Calculated properties

| Formula | Symmetry | Method | Energy of formation [eV/atom] |
|---|---|---|---|
| OsZnO<sub>4</sub> | P2/c | DFT (PBEsol) | -1.12 |
| W<sub>2</sub>TaN<sub>3</sub> | P-62m | r2SCAN meta-GGA | -0.55 |